Computed values

r2SCAN+rVV10 on rescaled rev-vdW-DF2 geometries gives the Ti_Mo defect 1.1 Å beneath the Si-terminated surface of tetragonal MoSi2(112) (remark: the same calculation in rev-vdW-DF2 missed its lab check on pure metals) a substitutional formation energy E_form (Ti supplied by solid titanium, Mo removed to solid molybdenum) of 0.02 eV and a segregation energy relative to the equivalent site 5.0 Å below the surface (negative if this site is favored) of -0.53 eV.

rev-vdW-DF2 predicts that the loss of one H atom from adsorbed CH3NC to the Co(0001) surface, leaving CH2NC* and H* (remark: not checked against measurements) has a Δ_rE for separately adsorbed species of 0.31 eV.

HSE06-D3(BJ)//r2SCAN+rVV10 gives the reaction Ru(PhEt)(Et-chd) → Ru(PhEt)* + Et-chd (Ru(PhEt)(Et-chd) = (1-ethyl-1,4-cyclohexadiene)(ethylbenzene)ruthenium) at a full inhibitor layer of trimethoxy(propyl)silane (bound by Si(nPr)(OMe)3 + H* → SiC5H13O2* + CH4O; 2.8 per nm²) on amorphous SiO2 with 4.1×10¹⁴ OH/cm² (1.45 nm² periodic slab model) (remark: not checked against measurements; crowded by its periodic images; from a constrained structure, not a true saddle; one patch of a glass that a learned potential made; the slab has a lower form) an activation energy from the adsorbed state of 6.18 eV.

optB88-vdW//rev-vdW-DF2 predicts that SiCl2I2* on Si-terminated PtSi(011) (setting with b < a < c) (remark: the same calculation in rev-vdW-DF2 missed its lab check; a pose with a barely broken bond is lower; some starts fell apart, so it may be short-lived) has a surface binding energy of the adsorbate, E_b (negative if bound) of -0.71 eV and a formation energy relative to HCl(g), SiH4(g), HI(g) and H2(g) of -3.67 eV.

r²SCAN predicts that cubic RuAl in Pm-3m (compressed along the [100] axis, cell otherwise free to relax) (remark: past the first instability in r2SCAN) has a smallest eigenvalue ρv² of the acoustic tensor under 18% compressive strain of -7.0 GPa and a smallest eigenvalue ρv² of the acoustic tensor under 19% compressive strain of -130.8 GPa.

rev-vdW-DF2//r2SCAN+rVV10 gives the etch step *PtBr + *Br → PtBr2(g) (the Pt is an adatom, and takes Br from the terrace) on Pt(111) with 3.7 Br per nm² on its terrace (1.07 nm² cell) (remark: not checked against measurements; its electronic state is in doubt; other bonds change too) a ΔE_rxn before desorption of the products of -0.46 eV.

r2SCAN+rVV10 gives one He atom in Si2N2O in non-crystalline form (most stable site in a single supercell, center 2.76 Å from the nearest unperturbed host atom, shortest guest–host distance d(He–N) = 2.78 Å) (remark: not checked against measurements; a learned potential made the glass) an incorporation energy E_inc (free-gas reference, negative means bound) of 0.01 eV and a change in zero-point energy on dissolution of 0.03 eV.

GGA-PBEsol predicts that the band of the antisymmetric Mo-C stretch of C bonded to Mo and O (mixed with the skeletal bend at Mo bonded to five C and O; skeletal bend at C bonded to Mo and O; the lower in wavenumber of 2 such; one mode per cell) at the reacting site after the step Mo(CO)6 → Mo(CO)5* + CO on hydroxylated monoclinic HfO2(-111), with 2.3 terminal OH and 2.3 bridging OH per nm² (1.3 nm² cell) (remark: not checked against measurements; the product may have lower forms; rough, from few k-points) has a per-cell infrared absorption intensity summed over x and y in the surface plane of 21 km/mol.